First-principles data

formula & space group & method & result \\
\hline
Sc$_{4}$GaS$_{2}$ & #63 & r2SCAN meta-GGA & scandium 3d occupation number per atom 1.9; occupied Sc 3d band center relative to the Fermi level -2.28 eV; gallium 4s occupation number per atom 1.3; occupied Ga 4s band center relative to the Fermi level -6.27 eV; gallium 4p occupation number per atom 2.8; occupied Ga 4p band center relative to the Fermi level -1.68 eV \\
GeF$_{4}$ & #139 & r2SCAN+rVV10 & germanium 4s occupation number per atom 0.5; Ge 4s-band center vs. VBM (occupied states) -7.49 eV; germanium 4p occupation number per atom 0.7; Ge 4p-band center vs. VBM (occupied states) -4.72 eV; fluorine 2p occupation number per atom 5.6; F 2p-band center vs. VBM (occupied states) -2.23 eV \\
C$_{5}$H$_{4}$N$_{2}$O$_{4}$Zn & #14 & r2SCAN+rVV10 & nitrogen 2p occupation number per atom 3.7; N 2p-band center vs. VBM (occupied states) -5.22 eV; hydrogen 1s occupation number per atom 0.6; H 1s-band center vs. VBM (occupied states) -6.94 eV \\
C$_{3}$H$_{3}$N$_{3}$S$_{3}$ & #2 & r2SCAN+rVV10 & carbon 2p occupation number per atom 2.1; C 2p-band center vs. VBM (occupied states) -7.21 eV; hydrogen 1s occupation number per atom 0.5; H 1s-band center vs. VBM (occupied states) -8.90 eV; nitrogen 2p occupation number per atom 3.6; N 2p-band center vs. VBM (occupied states) -7.35 eV \\
Sr2La3Si7 & P-62m & r2SCAN meta-GGA & lanthanum 5d occupation number per atom 2.4; occupied La 5d band center relative to the Fermi level -2.33 eV; lanthanum 4f occupation number per atom 0.2; occupied La 4f band center relative to the Fermi level -1.78 eV; silicon 3p occupation number per atom 3.0; occupied Si 3p band center relative to the Fermi level -3.09 eV \\
Fe$_{2}$CoSnC & #65 & r2SCAN meta-GGA & iron 3d occupation number per atom 6.7; occupied Fe 3d band center relative to the Fermi level -3.02 eV; cobalt 3d occupation number per atom 7.9; occupied Co 3d band center relative to the Fermi level -1.82 eV; tin 5s occupation number per atom 1.4; occupied Sn 5s band center relative to the Fermi level -8.96 eV \\
LaPtCuSn2 & I-4m2 & r2SCAN meta-GGA & copper 3d occupation number per atom 9.7; occupied Cu 3d band center relative to the Fermi level -3.09 eV; tin 5s occupation number per atom 1.4; occupied Sn 5s band center relative to the Fermi level -7.93 eV; tin 5p occupation number per atom 2.9; occupied Sn 5p band center relative to the Fermi level -3.11 eV \\
Pr$_{2}$O$_{2}$S & #164 & r2SCAN meta-GGA & praseodymium 5d occupation number per atom 1.4; Pr 5d-band center vs. VBM (occupied states) -2.39 eV; oxygen 2p occupation number per atom 4.8; O 2p-band center vs. VBM (occupied states) -2.09 eV; sulfur 3p occupation number per atom 4.8; S 3p-band center vs. VBM (occupied states) -1.15 eV \\
TiIrPdAl & F-43m & r2SCAN meta-GGA & aluminum 3p occupation number per atom 2.4; occupied Al 3p band center relative to the Fermi level -4.21 eV \\
beta-TiBr3 & P63/mcm & r2SCAN+U+rVV10 & titanium 3d occupation number per atom 2.5; Ti 3d-band center vs. VBM (occupied states) -2.38 eV; bromine 4p occupation number per atom 5.4; Br 4p-band center vs. VBM (occupied states) -2.74 eV \\
RbLiV$_{2}$O$_{6}$ & #15 & r2SCAN meta-GGA & rubidium 4p occupation number per atom 6.0; Rb 4p-band center vs. VBM (occupied states) -8.37 eV; vanadium 3d occupation number per atom 2.9; V 3d-band center vs. VBM (occupied states) -2.94 eV; oxygen 2p occupation number per atom 4.8; O 2p-band center vs. VBM (occupied states) -1.90 eV \\
NiPdV$_{2}$O$_{8}$ & #164 & r2SCAN+U & nickel 3d occupation number per atom 8.2; Ni 3d-band center vs. VBM (occupied states) -2.49 eV; palladium 4d occupation number per atom 7.7; Pd 4d-band center vs. VBM (occupied states) -4.03 eV; vanadium 3d occupation number per atom 2.9; V 3d-band center vs. VBM (occupied states) -3.29 eV \\
Ti8CO3 & C2/m & r2SCAN meta-GGA & titanium 3d occupation number per atom 2.8; occupied Ti 3d band center relative to the Fermi level -1.69 eV; carbon 2p occupation number per atom 3.4; occupied C 2p band center relative to the Fermi level -3.73 eV; oxygen 2p occupation number per atom 4.9; occupied O 2p band center relative to the Fermi level -7.18 eV \\
La$_{2}$Zn$_{3}$Ga$_{5}$ & #115 & r2SCAN meta-GGA & lanthanum 5d occupation number per atom 2.4; occupied La 5d band center relative to the Fermi level -2.35 eV; lanthanum 4f occupation number per atom 0.2; occupied La 4f band center relative to the Fermi level -1.58 eV; zinc 3d occupation number per atom 9.9; occupied Zn 3d band center relative to the Fermi level -7.51 eV \\
CaY$_{2}$Al & #71 & r2SCAN meta-GGA & yttrium 4d occupation number per atom 2.2; occupied Y 4d band center relative to the Fermi level -0.93 eV; aluminum 3p occupation number per atom 2.6; occupied Al 3p band center relative to the Fermi level -1.49 eV \\
ZrTa$_{2}$Ga$_{2}$ & #127 & r2SCAN meta-GGA & gallium 4p occupation number per atom 2.4; occupied Ga 4p band center relative to the Fermi level -2.91 eV \\
PdAu$_{6}$Al$_{2}$ & #12 & r2SCAN meta-GGA & palladium 4d occupation number per atom 9.4; occupied Pd 4d band center relative to the Fermi level -3.30 eV; gold 5d occupation number per atom 9.7; occupied Au 5d band center relative to the Fermi level -4.94 eV; aluminum 3p occupation number per atom 2.3; occupied Al 3p band center relative to the Fermi level -4.71 eV \\
Ba2US6 & P42/nmc & r2SCAN+rVV10 & barium 5p occupation number per atom 6.0; Ba 5p-band center vs. VBM (occupied states) -13.32 eV; uranium 6d occupation number per atom 2.5; uranium 5f occupation number per atom 2.9; U 5f-band center vs. VBM (occupied states) -1.00 eV; sulfur 3p occupation number per atom 4.6 \\
Ru$_{2}$ZrGa & #225 & r2SCAN meta-GGA & gallium 4p occupation number per atom 2.1; occupied Ga 4p band center relative to the Fermi level -3.08 eV \\
La$_{3}$Ni$_{2}$Sn$_{4}$ & #12 & r2SCAN meta-GGA & lanthanum 5d occupation number per atom 2.2; occupied La 5d band center relative to the Fermi level -2.10 eV; lanthanum 4f occupation number per atom 0.2; occupied La 4f band center relative to the Fermi level -1.47 eV; nickel 3d occupation number per atom 8.9; occupied Ni 3d band center relative to the Fermi level -1.66 eV \\
EuTh$_{4}$As$_{5}$ & #12 & r2SCAN+rVV10 & europium 5d occupation number per atom 1.7; europium 4f occupation number per atom 6.8; occupied Eu 4f band center relative to the Fermi level -0.41 eV; thorium 6d occupation number per atom 2.6; thorium 5f occupation number per atom 0.5; occupied Th 5f band center relative to the Fermi level -2.06 eV \\
V$_{3}$C$_{2}$As & #194 & r2SCAN meta-GGA & arsenic 4p occupation number per atom 3.6; occupied As 4p band center relative to the Fermi level -4.42 eV \\
Ba$_{4}$LaCrTi$_{4}$O$_{15}$ & #65 & r2SCAN+U & chromium 3d occupation number per atom 4.1; Cr 3d-band center vs. VBM (occupied states) -2.12 eV; titanium 3d occupation number per atom 1.9; Ti 3d-band center vs. VBM (occupied states) -3.72 eV; oxygen 2p occupation number per atom 5.1; O 2p-band center vs. VBM (occupied states) -2.74 eV \\
MnCr$_{2}$IrO$_{8}$ & #65 & r2SCAN+U & oxygen 2p occupation number per atom 4.9; occupied O 2p band center relative to the Fermi level -4.07 eV \\